DFT results

Within r2SCAN+rVV10, the band of the Si-O stretch of OH bonded to Si (mixed with the motion of the slab's own bonds; bend of OH bonded to Si; the higher in wavenumber of 2 such; 2 modes per cell) at the reacting site before the step O-MoCl4* + N2H4 → O-MoCl3(NHNH2)* + HCl (earlier: MoCl5 binds at O-H and loses Cl as HCl) on α-cristobalite SiO₂(101) slab bearing 4.9 single silanols (≡Si-OH) per square nanometer of surface (simulation cell of 1.6 nm²) is found to have a mean length of the stretching bonds of 1.623 Å, a Cartesian force constant between the bond's two atoms (along the bond) of 27.1 eV/Å² and a share of the named motion in the band of 53 %.